| Compound | Space group | Case | Method | Remark | Largest spin moment on one atom [μB] |
|---|---|---|---|---|---|
| NiC₄N₂H₈O₄ | C2/m | atomically thin sheet, 1-layer slab | r2SCAN | - | 1.672 |
| CuZnF₅ | C2/c | - | r2SCAN | not the ground state | 1.232 |
| NaTbS₂ | R-3m | (11-20) surface, 7.9 Å thick film | PBEsol | - | 5.868 |
| ErH₃O₃ | P6₃/m | - | HISS | not the ground state | 2.978 |